First-principles data

At the r²SCAN+U level, a randomly mixed alloy of Sr2V0.467Rh0.533O4 (space group I4/mmm) shows an E_mix of -37.7 meV per atom, a mixing enthalpy interaction parameter of -1.059 eV per shared site, a net spin moment m_s of 0.03 μ_B/atom, a calculated density of 5.64 g/cc and a relative volume of mixing ΔV_mix/V_Vegard of -1.0 %.
At the r2SCAN meta-GGA level, a self-trapped electron in La4Si2O7Se3 (space group I41/amd) (remark: no self-trapped carrier was found) shows a trapping energy of 0.00 eV.
At the r²SCAN+rVV10 level, a (001) slab of carbon dioxide (space group P42/mnm) (terminated by half a plane of CO2, with CO2 beneath) shows a specific surface energy of 0.14 J/m2.
According to r2SCAN meta-GGA, a (10-10) slab of NiAs-type manganese arsenide (As-terminated, with 2 Mn beneath) has a work function φ of 4.86 eV.
According to r²SCAN with HSE06 band edges, aluminum incorporated on the magnesium sublattice (AlMg) in alpha-magnesium sulfate (at the chemical potential limit most favorable to the defect) (remark: further charges may be stable) has an energy of defect formation with the Fermi level at the gap centre of 1.79 eV.
According to r²SCAN+rVV10, a (010) slab of Ag2SnSe3 (space group Imm2) (AgSe-terminated, with SnSe beneath) has a specific surface energy of 0.33 J/m2.
According to r2SCAN meta-GGA, the (001) surface of FeTi4S8 (space group C2/m) (ending in 2 S over 2 Ti) has a work function φ of 5.75 eV.
At the r²SCAN with HSE06 band edges level, chlorine incorporated on the oxygen sublattice (ClO) in orthorhombic strontium stannate (space group Pnma) (Wyckoff 4c, x = 0.49, y = 0.25, z = 0.57, in the chemical potential limit that most favors the defect) (remark: further charges may be stable) shows an energy of defect formation with the Fermi level at the gap centre of 1.60 eV.
According to r2SCAN meta-GGA, a (010) slab of Ba5Mg2 (space group Ibam) (Ba-terminated, with Ba and Mg beneath) has a work function φ of 2.46 eV.
According to HSE06 hybrid DFT, Li on Ga's site next to a vacancy of O in beta-Ga2O3 (space group C2/m) has a defect magnetic moment μ in the q = +2 state of 2 μB, a defect magnetic moment μ in the q = +1 state of 1 μB, a defect magnetic moment μ in the q = 0 state of 0 μB and a defect magnetic moment μ in the q = -2 state of 0 μB.
According to r²SCAN with HSE06 band edges, lithium incorporated on the zinc sublattice (LiZn) in zinc pyroarsenate (space group C2/c) (8f site, fractional coordinates 0.18, 0.31, 0.71) (remark: further charges may be stable) has a PL FWHM (300 K, electron capture, initial charge 0) of 0.75 eV.
According to r2SCAN meta-GGA, a (0001) slab of Ca3GeN3 (space group R-3) (terminated by 3 Ca, with GeN3 beneath, from the bulk band edges) has an electron affinity χ of 1.45 eV.
At the r2SCAN meta-GGA level, the (123) surface of Y3Zn9Al2 (space group Immm) (ending in 2 Zn over Zn) shows a mean tensile surface stress (τ_11 + τ_22)/2 of 0.8 N/m.
At the r2SCAN meta-GGA level, a (010) slab of Mn5Ge (space group Cmmm) (terminated by 2 Mn, with 2 Mn and Mn beneath) shows a work function φ of 4.01 eV.
At the PBE0 level, a defect pair of hydrogen in an interstitial position and tantalum incorporated on the hafnium sublattice (H_i–Ta_Hf) in o-hafnia (space group Pca21) (remark: some electrons of Ta_Hf–H_i(-5) may be the host's own) shows a (3−/5−) level relative to the valence band maximum of 5.99 eV.
At the r²SCAN+rVV10 level, the (210) surface of In3GaSb4 (space group P-43m) (ending in Sb over 2 In and, on the other side, ending in Sb over InGa) shows a γ_avg of 0.69 J/m2 and an azimuthally averaged mean surface stress (tensile > 0) of 1.1 N/m.
At the HSE06 hybrid DFT level, a molybdenum-on-sulfur antisite (MoS) in 2H-molybdenum disulphide shows a (+/0) level relative to the valence band maximum of 0.94 eV and a (+/0) level's depth below the conduction band minimum of 0.53 eV.
According to r²SCAN+rVV10 with HSE06 band edges, indium incorporated on the cadmium sublattice (InCd) in HgCdTeSe (space group R3m) (at the chemical potential limit most favorable to the defect) has an energy of defect formation with the Fermi level at the gap centre of -0.07 eV.
At the r²SCAN+U level, the (0001) surface of Cs2NaCrF6 (space group R-3m) (ending in half a plane of Na over CsF3, from the bulk band edges) shows an electron affinity χ of -0.33 eV.
According to r2SCAN meta-GGA, a neutral H vacancy in Ba2PdH4 (space group Pnma) (site 8d at 0.18 0.5 0.66, H-rich) has a ΔE_f of 1.09 eV.
According to r2SCAN meta-GGA, the (001) surface of Li2Tm3Ge3 (space group Cmcm) (ending in Ge over Li) has a specific surface energy of 1.35 J/m2.
According to HSE06 hybrid DFT, a randomly mixed alloy of ZnO1−xTex (x = 0.067) (space group F-43m) has a computed VBM–CBM gap of 1.09 eV.
At the HSE06 hybrid DFT level, a (110) slab of BeSnAsP (space group I212121) (P-terminated, with BeSn beneath, from the bulk band edges) shows an IP of 5.35 eV.
According to r²SCAN with HSE06 band edges, chromium incorporated on the lithium sublattice (CrLi) in Li4InAsO6 (space group C2) (position 2a, x/a = 0, y/b = 0.67, z/c = 0) has a (+/0) level relative to the valence band maximum of 3.45 eV, a (+/0) level's depth below the conduction band minimum of 1.44 eV, a (0/3−) level relative to the valence band maximum of 4.36 eV and a (0/3−) level's depth below the conduction band minimum of 0.54 eV.